DFT results

formula; case; functional; remark; energy of the crystal that it was cut from relative to the bulk wurtzite (P63mc) phase [meV per cation]
freestanding (110)-oriented film of rocksalt GaN (Fm-3m, 10 cation layers thick); clean surface; LDA on r2SCAN+rVV10 geometries; not checked against measurements; 872.5
freestanding (110)-oriented film of rocksalt AlN (Fm-3m, 3 cation layers thick); clean surface; r2SCAN+rVV10; not checked against measurements; 289.1